Calculated properties

compound  symmetry  system  method  azimuthally averaged tensile surface stress [N/m]
Ce5AgSn3  P6_3/mcm  (10-10) facet, outermost layer Sn, subsurface Ce  r2SCAN meta-GGA  0.6
LaMg2  P63/mmc  (10-11) surface, ending in half a plane of Mg over 2 Mg  r2SCAN meta-GGA  0.7
SrRh5As2  Immm  (011) surface, ending in half a plane of Sr over Rh  r2SCAN meta-GGA  1.9
Ba4Nb2O9  P-3m1  (01-12) facet, outermost layer half a plane of O, subsurface Nb  r2SCAN meta-GGA  0.0
TbAuGe  P6_3mc  (10-10) facet, outermost layer AuGe, subsurface 2 Tb  r2SCAN meta-GGA  1.5
Ag3SeF2  Immm  (0 1 0) facet, outermost layer Ag3SeF2, subsurface Ag3SeF2  r2SCAN meta-GGA  -0.3
Eu4OBr6  P6_3mc  (11-20) facet, outermost layer Br (out of EuBr2), subsurface EuBr (out of EuBr2) and Eu2OBr2  r2SCAN+rVV10  0.2
Ba2CuO3  Immm  (001) surface, ending in BaO over CuO  r2SCAN meta-GGA  1.9
MgHg2  I4/mmm  (110) surface, ending in MgHg2 over MgHg2  r2SCAN meta-GGA  1.3
alpha-Gd2NCl3  -  (1 0 0) facet, outermost layer Cl, subsurface Gd  r2SCAN meta-GGA  0.9
GdTe2  P4/nmm  (1 1 1) facet, outermost layer Gd, subsurface Te  r2SCAN+rVV10  1.7
Bi6NbO12  R-3  (11-20) facet, outermost layer Bi, subsurface O and O  r2SCAN meta-GGA  0.5
Y3AlC3  Pmma  (2 1 0) facet, outermost layer Y3AlC3, subsurface Y3AlC3  r2SCAN+rVV10  1.0
Zr5Te4  I4/m  (110) surface, ending in Te over Zr  r2SCAN meta-GGA  -0.6
KOH  P2_1/c  (1 1 -2) facet, outermost layer H, subsurface O  r2SCAN meta-GGA  0.3
La5Cu5O13  P4/m  (1 1 0) facet, outermost layer half a plane of LaCuO, subsurface O  r2SCAN meta-GGA  1.2
B2 ScAu  -  (1 0 0) facet, outermost layer half a plane of Au, subsurface Sc  r2SCAN meta-GGA  1.0
CeMg2Si2-type BaPd2As2  -  (0 0 1) facet, outermost layer half a plane of Ba, subsurface As  r2SCAN meta-GGA  0.4
MgCu2-type SrAl2  -  (1 1 1) facet, outermost layer half a plane of Al, subsurface Sr  r2SCAN meta-GGA  0.9
RhIn2  P4/mmm  (1 1 1) facet, outermost layer RhIn2, subsurface RhIn2  r2SCAN meta-GGA  2.4
Hf3Nb2Ga3  P6_3/mcm  (10-11) facet, outermost layer half a plane of Hf, subsurface Ga  r2SCAN meta-GGA  2.0
bilayer Ruddlesden–Popper La3Ni2O7  Cmcm  (5 1 1) facet, outermost layer 5 O, subsurface La6Ni4O4  r2SCAN meta-GGA  0.1
NaCr3O8  C2/m  (001) surface, ending in half a plane of Na over O  r2SCAN+U  -0.1
Sr5InGe2  I4/mcm  (1 1 2) facet, outermost layer half a plane of Sr, subsurface Sr  r2SCAN meta-GGA  0.4